| formula | space group | theory | result |
|---|---|---|---|
| Sc4CuZn2Al | R-3m | r²SCAN | reflectance at 450 nm 47 %; reflectance at 550 nm 49 %; reflectance at 633 nm 51 %; reflectance at 650 nm 51 % |
| Y5PdGa2 | Pbam | r²SCAN | electric field gradient (EFG) Vzz at palladium nuclei -9.64 ×10²¹ V/m²; asymmetry parameter η of the Pd EFG tensor 0.88; magnitude of the Pd quadrupole coupling constant 154 MHz; highest pure quadrupole resonance frequency of palladium 41.5 MHz; electric field gradient (EFG) Vzz at gallium nuclei 6.19 ×10²¹ V/m²; asymmetry parameter η of the Ga EFG tensor 0.17 |
| MgCu5Zn7 | Imm2 | r²SCAN | real permittivity ε′ at 633 nm -28; imaginary part of the dielectric function at 633 nm 25 |
| Ac3Ga6O14 | P321 | r²SCAN | density of states at the Fermi level 0.44 per eV per atom |
| Ba2LaIrO6 | P42/m | r²SCAN | electron occupation of the 5d subshell per iridium atom 6.2; normalized first moment of the occupied Ir 5d projected density of states about the VBM -4.46 eV; electron occupation of the 2p subshell per oxygen atom 4.9; normalized first moment of the occupied O 2p projected density of states about the VBM -3.26 eV |
| SrCoHf2N4 | Cmcm | HSE | calculated E_gap 1.12 eV |
| Sc3PdAu2 | P4/mmm | r²SCAN | width of the hyperbolic region 0.00 eV; average interband contribution to Im(ε) in the 800–2500 nm range 17 |
| Y3CSb | P4/mbm | r²SCAN | average volume of yttrium atoms by Bader partitioning 17.1 Å³; average volume of carbon atoms by Bader partitioning 19.5 Å³; average volume of antimony atoms by Bader partitioning 44.8 Å³ |
| RbCdAsCl6 | P312 | r2SCAN + spin-orbit coupling | SOC-induced valence-band spin splitting 5 meV; SOC-induced conduction-band spin splitting 170 meV |
| Ca3Au8Sb3 | C2/m | r²SCAN | V/N 22.4 A^3/atom |
| TlAgTcBr6 | P312 | r2SCAN+rVV10 | Tc spin moment magnitude (with SOC) 2.14 μ_B |
| Y3Mg3RhIrCu | P-6 | r²SCAN | absorption cross section per particle volume (C_abs/V) for a small sphere immersed in water, 400 to 700 nm 17 μm²/μm³; absorption cross section per particle volume (C_abs/V) for a small sphere immersed in water, 700 to 1350 nm 4.9 μm²/μm³ |
| RbHg2F | Cmcm | r2SCAN+rVV10 | m*_DOS (electrons) 1.3 m0; effective density of states for electrons at T = 300 K 3.9e+19 cm⁻³; splitting between the lowest and second-lowest conduction bands 1.04 eV; hole effective mass mh* 1.3 m0; density of states effective mass of holes 2.9 m0; VB effective density of states at 300 K 1.2e+20 cm⁻³ |
| SrCaCuTe3 | Cmcm | r2SCAN+rVV10 | average interband contribution to Im(ε) in the 800–2500 nm range 9.4 |
| Ba4PtO6 | R-3c | r²SCAN | elastic tensor component C11 133 GPa; elastic tensor component C12 61.2 GPa; elastic tensor component C13 54.2 GPa; elastic tensor component C33 174 GPa; elastic tensor component C44 36.4 GPa; elastic tensor component C14 2.5 GPa |
| AgRhF4 | P21/c | HSE | calculated E_gap 2.28 eV |